At the DD-r2SCAN level, the point defect C_O in baddeleyite-type HfO₂ (on the O site with 3 Hf neighbours at a mean 2.08 Å, net spin 0 μB at charge +4 and 1 μB at charge +3, in a metastable form at charge +3) (remark: it has rearranged away from the named sites) shows a ΔQ (+4/+3) of 2.61 amu^½ Å and a maximum ionic displacement between the +4 and +3 charge states of 0.18 Å. At the r2SCAN level, the point defect C_O in alpha-quartz O₂Si (No. 154) (net spin 0 μB at charge +2 and 1 μB at charge +1) (remark: one charge is never the lowest (negative U)) shows a ΔQ (+2/+1) of 1.67 amu^½ Å and a maximum ionic displacement between the +2 and +1 charge states of 0.14 Å.